DFT results

clean Cu(111), reaction Ru(EtCp)2 → C14H17Ru* + H* (by C-H scission; Ru(EtCp)2 = bis(ethylcyclopentadienyl)ruthenium) at a full inhibitor layer of pivalic acid (bound by tBuCOOH → C5H9O2* + ½ H2; 3.4 per nm²), 1.48 nm² periodic slab model | r2SCAN+rVV10 (remark: an unconfirmed saddle; the inhibitors move aside, over an unknown barrier) | Bader partial charge on the reacting Cu atom in the transition-state structure: 0.19 e | Bader partial charge on the reacting C atom in the transition-state structure: -0.16 e | Bader partial charge on the reacting H atom in the transition-state structure: -0.14 e